Simulation summary

Within hybrid DFT (HSE06), CaNa2GeCl6 (#146) (at 1 GPa) is found to have a theoretical min. direct gap of 5.065 eV.

ZnMgSe2 (#115) was studied in HSE03, where its average volume per atom equals 24.7 Å³/atom.

delafossite copper aluminum dioxide (#166) (+1% (10-10) biaxial strain) was studied in DFT (PBEsol), where its energy relative to the unstrained structure equals 2.535 meV per atom and its average in-plane normal stress (+ tensile, − compressive) equals 4.663 GPa.

Cu2CoSc3 (#10) was studied in hybrid DFT (HSE06), where its theoretical band-gap energy equals 0.00 eV.